Computed values

## gas-phase reaction Ru(cyclo[CHCHCHCHN])(EtCp) + Si(OH)(OSiH3)3 → Ru(EtCp)(OH) + Si(OSiH3)3(cyclo[NCHCHCHCH]), second reactant: a molecular model of a lone silanol; surface modeled: silica
ωB97X-D3(BJ) results
r_Ru–O (new bond in product 1): 1.88 Å
Mayer bond order (MBO) of the newly formed Ru–O bond in the first product: 0.84
Hirshfeld charge of Ru in the first product: 0.35 e

## the gas-phase reaction Ru(cyclo[CHCHCHCHN])(EtCp) + Si(OH)4 → Ru(OSi(OH)3)(EtCp) + cyclo[CHCHCHCHNH], second reactant: a molecular model of a silanol, in a model with no Si-H; surface modeled: silica
ωB97X-D3(BJ) results
remark: the new group bends back onto the metal, which a surface may not allow
r_Ru–O (new bond in product 1): 2.04 Å
Mayer bond order (MBO) of the newly formed Ru–O bond in the first product: 0.49
Hirshfeld charge of Ru in the first product: 0.37 e

## gaseous Ru(O2CH)3, name: tris(formato)ruthenium
ωB97X-D3(BJ) results
r(Ru-O) (center to ligand): 2.069 Å
smallest angle between two Ru–O bonds at the same Ru atom: 63 °
widest angle at ruthenium between two Ru–O bonds: 167 °

## gaseous RuOCl⁺, singlet, cation of: chlorooxoruthenium
ωB97X-D3(BJ) results
R_Ru–O: 1.562 Å
R_Ru–Cl: 2.139 Å
angle Cl-Ru-O: 147 °